First-principles data

Formula; Space group; System; Method; Elastic Debye temperature [K]
Li2Ga2SiS6; Cc; on the lattice of Li2In2SiS6; DFT-PBEsol; 314.5
TaCrPt6; P-6m2, #187; -; DFT-PBEsol; 302.3
KInBr3; R-3; -; DFT (r2SCAN); 117.7
Pb5CdSe3S3; P4/mmm; -; DFT (r2SCAN); 208.2
Al5P3As2; C2, #5; -; PET-MAD-S 1.6 (machine-learned potential); 463.6
La2YBiTe2; Imm2, #44; -; DFT-PBEsol; 207.9
MgHgS2; P3m1, #156; -; DFT-PBEsol; 208.8
L10 VRh; -; -; DFT-PBEsol; 474.1
MgNi2Al; P4/mmm, #123; -; DFT-PBEsol; 443.1
Ga6AsSb5; Pmm2; -; PET-OMat-S (machine-learned potential); 254.0
NaCd2AlTe4; I-42m, #121; -; DFT-PBEsol; 146.9
CdCr2TiO6; R3; -; DFT (r2SCAN); 594.5
TiNb4; C2/m, #12; -; DFT (r2SCAN); 273.3
BaPb3O4; P-62c; -; DFT (r2SCAN); 179.1
Ba2SH2; I4/mmm; -; DFT-PBEsol; 235.6
HfIrCu; Cmcm, #63; -; DFT (r2SCAN); 285.5
HfZr2GeO8; Cmmm, #65; -; DFT-PBEsol; 579.3
CsAlS2; C2/c, #15; -; hybrid DFT (HSE06); 170.0
Mo2WAl; P4/mmm, #123; -; optPBE-vdW; 354.8
KHF2; C2/m, #12; constrained to the TlHF2 lattice; DFT (r2SCAN); 244.8
SrYAuS3; Cmcm, #63; -; MACE-MPA-0+D3(BJ) (machine-learned potential); 239.6
VAu6Ni; P4/mmm, #123; -; MACE-MPA-0 (machine-learned potential); 183.8
ThNF; R-3m, #166; -; DFT-PBEsol; 352.4
Cu2CdPbS3Te; Cm, #8; -; DFT (r2SCAN); 209.8